DFT results

r²SCAN+U gives AgFeOF₂ (Ima2, #46) a ρ of 5.98 g/cm3 and an E_hull (compound itself excluded from the hull) of 45 meV/atom.
r²SCAN+D4 predicts that germanium tetrahydride (GeH₄) (I4₁/a, #88) has a ρ of 1.76 g/cm3 and an E_hull (compound itself excluded from the hull) of 106 meV/atom.
DFT-r2SCAN gives SrMnSbAs (Imm2, #44) a ρ of 5.46 g/cm3, an E_hull (compound itself excluded from the hull) of 1 meV/atom, a cohesive energy of the solid of 3.49 eV atom⁻¹ and a N(EF) of 0.03 per eV per atom.
DFT-r2SCAN predicts that K7Mn2O6I3 (Cm) has a ρ of 2.66 g/cm3, an E_hull (compound itself excluded from the hull) of 28 meV/atom and a cohesive energy of the solid of 3.69 eV atom⁻¹.